Calculated properties

| compound | space group | system | method | volume [Å³ per atom] |
|---|---|---|---|---|
| Y5IrPt2As2 | Cmcm | no spin | r2SCAN+rVV10 | 22.9 |
| Sr2BaS3 | I4/mmm, No. 139 | - | r²SCAN | 29.6 |
| HfAu2 | I4/mmm | - | r2SCAN+rVV10 | 18.1 |
| Ga5CoNb | P4/mmm, No. 123 | - | r²SCAN | 15.2 |